First-principles data

compound; system; method; remark; result
underdense amorphous InGaZnO4 of density 5.24 g/cm³; non-defective; r²SCAN with semicore states; "such values missed their lab check; a learned potential made the glass"; "mean size of the quadrupole coupling C_Q of ⁶⁷Zn (highest of 8 quenched samples) 30.5 MHz; scatter (1σ) of the mean size of the quadrupole coupling C_Q of ⁶⁷Zn (over 8 quenched samples) 2.3 MHz; mean size of the quadrupole coupling C_Q of ⁷¹Ga (mean over 8 quenched samples) 17.3 MHz; mean size of the quadrupole coupling C_Q of ⁷¹Ga (lowest of 8 quenched samples) 15.1 MHz; mean size of the quadrupole coupling C_Q of ⁷¹Ga (highest of 8 quenched samples) 19.1 MHz; scatter (1σ) of the mean size of the quadrupole coupling C_Q of ⁷¹Ga (over 8 quenched samples) 1.2 MHz"
a-Ga-Zn-O (cation ratio Ga:Zn = 2:1); 24 Zn atoms, sample 2, generated by quenching, no defect introduced; HSE06 on r²SCAN geometries; "such values missed their lab check; a learned potential made the glass"; "average absolute nuclear quadrupole coupling constant C_Q of ⁶⁷Zn across all sites 25.7 MHz; magnitude of the ⁶⁷Zn quadrupole coupling constant C_Q averaged over the 18 atoms with 4 O nearest neighbors 24.9 MHz; magnitude of the ⁶⁷Zn quadrupole coupling constant C_Q averaged over the 5 atoms with 5 O nearest neighbors 21.3 MHz"
amorphous InGaZnO_x (In/Ga/Zn molar ratio 1/1/4); 48 Zn atoms, sample 2, generated by quenching, no defect introduced; r²SCAN with semicore states; "such values missed their lab check; a learned potential made the glass"; "average absolute nuclear quadrupole coupling constant C_Q of ⁶⁷Zn across all sites 21.4 MHz; magnitude of the ⁶⁷Zn quadrupole coupling constant C_Q averaged over the 42 atoms with 4 O nearest neighbors 22.0 MHz; magnitude of the ⁶⁷Zn quadrupole coupling constant C_Q averaged over the 6 atoms with 5 O nearest neighbors 16.8 MHz"
amorphous InGaZnO_x (In/Ga/Zn molar ratio 1/1/2); 36 Zn atoms, sample 2, generated by quenching, no defect introduced; r²SCAN with semicore states; "such values missed their lab check; a learned potential made the glass"; "average absolute nuclear quadrupole coupling constant C_Q of ⁶⁷Zn across all sites 24.5 MHz; magnitude of the ⁶⁷Zn quadrupole coupling constant C_Q averaged over the 29 atoms with 4 O nearest neighbors 24.3 MHz; magnitude of the ⁶⁷Zn quadrupole coupling constant C_Q averaged over the 5 atoms with 5 O nearest neighbors 17.3 MHz"
amorphous In-Ga-Zn oxide (In:Ga:Zn = 4:2:3); 24 Zn atoms, defect-free, quenched sample 1; HSE06 on r²SCAN geometries; "such values missed their lab check; a learned potential made the glass"; "average absolute nuclear quadrupole coupling constant C_Q of ⁶⁷Zn across all sites 20.1 MHz; magnitude of the ⁶⁷Zn quadrupole coupling constant C_Q averaged over the 18 atoms with 4 O nearest neighbors 20.1 MHz; magnitude of the ⁶⁷Zn quadrupole coupling constant C_Q averaged over the 5 atoms with 5 O nearest neighbors 13.6 MHz"
amorphous In-Ga-Zn oxide (In:Ga:Zn = 1:3:6); 42 Zn atoms, defect-free, quenched sample 3; r2SCAN meta-GGA; "such values missed their lab check; a learned potential made the glass"; "average absolute nuclear quadrupole coupling constant C_Q of ⁶⁷Zn across all sites 24.6 MHz; magnitude of the ⁶⁷Zn quadrupole coupling constant C_Q averaged over the 36 atoms with 4 O nearest neighbors 22.3 MHz; magnitude of the ⁶⁷Zn quadrupole coupling constant C_Q averaged over the 4 atoms with 5 O nearest neighbors 28.2 MHz"